First-principles data

* Ru3Co3Ge2Si4 (Amm2), neutral antisite Co on the Ge sublattice, 36-atom cell: hybrid DFT (HSE06) density of states within about 0.4 eV of the Fermi level 0.236 states/eV per atom, spin polarisation near the Fermi level 31.05 %, net spin moment of the cell 10.63 μB, largest spin moment on one atom 1.756 μB
* Mn3Fe3Ge2 (P-6m2), neutral Mn-on-Fe antisite, 24-atom cell, from the pure elements: MACE-MPA-0 (machine-learned potential) defect formation energy -0.08 eV
* TiSi (Cmcm), neutral O interstitial, 24-atom cell: AM05 density of states within about 0.4 eV of the Fermi level 0.489 states/eV per atom
* PtPdAgAl (P4mm), Cd substituting for Al, 1 in 8: r²SCAN+SOC density of states within about 0.4 eV of the Fermi level 0.259 states/eV per atom
* SnGeO4 (Cmmm): SevenNet-0+D3(BJ) (machine-learned potential) volume 11.0 Å³ per atom
* CaCuO2 (110) (Cmmm), 13.5 Å film: hybrid DFT (HSE06) calculated band gap 0.00 eV [lab value: bulk CaCuO2 (P4/mmm): band gap 1.5 eV]
* AuCuIn4 (101) (P4/mmm), 14.8 Å film: MACE-MPA-0 (machine-learned potential) surface energy 0.52 J/m²
* Ga4S3Te3 (Cm): HSE06+D3(BJ) (remark: doubtful: it includes the strain energy of another functional's geometry) energy of formation -0.46 eV per atom
* ScPtNiSn (110) (F-43m), 4.5 Å film: SOGGA calculated band gap 0.00 eV
* V5Se4 (I4/m), Sb substituting for vanadium (12-fold site), 1 in 15: DFT (r2SCAN) density of states within about 0.4 eV of the Fermi level 0.655 states/eV per atom
* monoclinic Ga2S3 (Cc), Bi substituting for S (site 2 of 3), 1 in 18: DFT-PBEsol (remark: doubtful) net spin moment of the cell 0.333 μB, largest spin moment on one atom 0.089 μB
* Y6RuGa2 (P-62m): hybrid DFT (HSE06) calculated band gap 0.00 eV